Calculated properties

| Crystal | Space group | Theory | net magnetic moment μ [Bohr magnetons per atom] |
|---|---|---|---|
| Se₄TiZn₂ | I-42m, tetragonal | HSE06+D3 | 0.00 |